DFT results

| Crystal | System | Method | Remark | Substitutional energy [eV] |
|---|---|---|---|---|
| chalcopyrite AIS | Re at the In position, 1 in 8 | r²SCAN | doubtful: it includes the strain energy of another functional's geometry | 2.97 |
| Pt3SeS5 | Al at the Pt position (next to 6 S) in a sheet, 1 in 9 | r²SCAN | - | -0.84 |